Calculated properties

* gaseous AlOF2, name: difluorooxoaluminium: CCSD(T)//ωB97X-D3(BJ) (remark: not checked against measurements) vertical ionization energy 12.97 eV, first adiabatic ionization energy 12.01 eV, vertical first electron affinity 3.00 eV, EA_ad 3.42 eV, vertical photodetachment energy of the anion 3.88 eV
* gaseous AsN, name: arsenic mononitride: ωB97M-V//ωB97X-D3(BJ) vertical ionization energy 11.23 eV, first adiabatic ionization energy 11.14 eV
* gaseous BCl2(OH2), name: aquadichloroboron: r²SCAN-D4//ωB97X-D3(BJ) (remark: not checked against measurements) vertical ionization energy 7.47 eV, first adiabatic ionization energy 5.83 eV, vertical first electron affinity 0.22 eV, adiabatic EA with the anion optimized to a complex of weakly interacting fragments 1.35 eV, vertical detachment energy of the anion (weakly bound fragments) 2.37 eV
* gaseous InBr2I, name: dibromoiodoindium: ωB97M-V//ωB97X-D3(BJ) (remark: not checked against measurements) vertical ionization energy 9.99 eV, first adiabatic ionization energy 9.70 eV, EA_ad 2.44 eV
* gaseous HfH(vinyl)3, name: hydridotrivinylhafnium: CCSD(T)//ωB97X-D3(BJ) (remark: not checked against measurements) vertical ionization energy 9.64 eV, IE_ad (rearranged cation structure) 6.65 eV, adiabatic electron affinity (AEA) for forming the rearranged anion 0.32 eV, vertical photodetachment energy of the anion in its rearranged form 0.49 eV
* gaseous Cu(acac)(OH2), name: (acetylacetonato)(aqua)copper: ωB97M-V//ωB97X-D3(BJ) (remark: not checked against measurements; the double hybrid and the other functionals disagree) vertical ionization energy 7.41 eV
* gaseous BMeEt, name: ethyl(methyl)boron: ωB97M-V//ωB97X-D3(BJ) (remark: not checked against measurements) vertical ionization energy 7.05 eV, EA_ad 0.16 eV, vertical photodetachment energy of the anion 0.38 eV
* gaseous SbCl3(OH2), name: aquatrichloroantimony: B2GP-PLYP-D3(BJ)//ωB97X-D3(BJ) (remark: not checked against measurements) vertical ionization energy 10.24 eV, first adiabatic ionization energy 9.64 eV, vertical first electron affinity 0.23 eV, adiabatic EA with the anion optimized to a complex of weakly interacting fragments 1.93 eV, vertical detachment energy of the anion (weakly bound fragments) 3.93 eV